Simulation summary

Within Boltzmann transport at a constant relaxation time (r2SCAN's bands fitted to HSE06's, with spin-orbit coupling), tetragonal AuCdAgGeTe4 in No. 82 (temperature: 300, bands: hse06, doping: 20) is found to have an n-type Seebeck coefficient S (CRTA, n = 10²⁰ cm⁻³, T = 300 K) of -55 μV K⁻¹, a transport effective mass of electrons for n = 10²⁰ cm⁻³ at 300 K of 0.26 m_e, a Fermi surface complexity factor at 300 K for an electron concentration of 10²⁰ cm⁻³ of 1.9, an n-type PF_max (300 K, τ = 10 fs) of 0.7 μW/(cm K²), a maximum n-type power factor along the best axis at 300 K (τ = 10 fs) of 0.7 μW/(cm K²) and an n-type PF_best/PF_worst at 300 K and the optimal doping for the best axis of 1.1.
trigonal BSO4F in No. 143 was studied in G₀W₀@r2SCAN, where its calculated minimum direct band gap (G0W0+SOC) equals 11.22 eV and its calculated G₀W₀+SOC gap difference Eg(direct) − Eg(fundamental) equals 0.09 eV.
Within r2SCAN meta-GGA, Ti3N5 in P4/nmm is found to have a bulk modulus of 79 GPa.
The (001) face of orthorhombic CuS2 in No. 58 was studied in r2SCAN+rVV10, where its vacuum work function equals 5.2 eV.